HSE06 hybrid DFT predicts that MgSiTa2O8 (P2) has a computed band gap of 4.96 eV.
GGA-PBE predicts that Ga4AsPSb2 (P-4m2) (+2.25% shear strain between [110] and [001]) has a computed band gap of 0.00 eV.
GGA-PBE gives Pt3Li3Sn2 (Pmm2) a computed band gap of 0.00 eV.
HSE06 hybrid DFT gives an ultrathin sheet of BiSbSe3 (+2% biaxial strain in its plane) a computed band gap of 0.98 eV.
r2SCAN meta-GGA gives Ca2RhO4 (Cmce) a computed band gap of 0.00 eV.
HSE06@PBE predicts that TlGaF4 (I-4m2) has a computed band gap of 4.39 eV.
Measurements on BaTiO3 (P4mm) find a band gap of 3.3 eV (n-type). GGA-PBEsol predicts that tetragonal perovskite barium titanate (+1% biaxial strain in the (110) plane) has a computed band gap of 1.75 eV.
HSEsol gives GaAlAs2 (P3m1) (-2.4% biaxial strain in the (0001) plane, other dimensions held) a computed band gap of 1.68 eV.